PET-MAD-S 1.6 (machine-learned potential) run on PdPtK₄F₁₂ (space group #166) finished: G_VRH = 12.33 GPa, modulus of elasticity (Hill average) = 31.50 GPa, c11 = 40.08 GPa, c12 = 15.34 GPa, c13 = 15.17 GPa, c33 = 40.97 GPa
PET-OMat-S (machine-learned potential) run on molybdenum ditelluride (space group #205) finished: G_VRH = 27.24 GPa, modulus of elasticity (Hill average) = 72.78 GPa, c11 = 130.2 GPa, c12 = 45.72 GPa, c44 = 20.16 GPa, Poisson's ratio (Hill) = 0.336
PET-OMat-S (machine-learned potential) run on Zn₃Hg₃S₅Se (space group #156) finished: G_VRH = 22.35 GPa, modulus of elasticity (Hill average) = 59.06 GPa, c11 = 81.62 GPa, c12 = 41.39 GPa, c13 = 36.21 GPa, c33 = 106.5 GPa
PET-OMat-S (machine-learned potential) run on ScAlP2 (space group P3m1) finished: G_VRH = 15.01 GPa, modulus of elasticity (Hill average) = 41.90 GPa, c11 = 91.55 GPa, c12 = 48.15 GPa, c13 = 55.87 GPa, c33 = 104.6 GPa
PET-OMat-S (machine-learned potential) run on ZnCdK₂As₂ (space group #187) finished: G_VRH = 18.10 GPa, modulus of elasticity (Hill average) = 44.44 GPa, c11 = 80.36 GPa, c12 = 29.56 GPa, c13 = 5.98 GPa, c33 = 33.61 GPa
r2SCAN meta-GGA run on CdZnS2 (space group P-4m2) finished: G_VRH = 24.73 GPa, modulus of elasticity (Hill average) = 66.31 GPa, c11 = 109.5 GPa, c12 = 36.24 GPa, c13 = 60.13 GPa
SevenNet-0 (machine-learned potential) run on yttrium cobaltite (space group #161) finished: G_VRH = 16.89 GPa, modulus of elasticity (Hill average) = 44.13 GPa, c11 = 106.2 GPa, c12 = 73.79 GPa, c13 = 14.67 GPa, c33 = 28.37 GPa
PET-OMAD-S (machine-learned potential) run on Sn2Si3C5 (space group R3m) finished: G_VRH = 117.8 GPa, modulus of elasticity (Hill average) = 288.0 GPa, c11 = 340.2 GPa, c12 = 96.59 GPa, c13 = 66.43 GPa, c33 = 419.6 GPa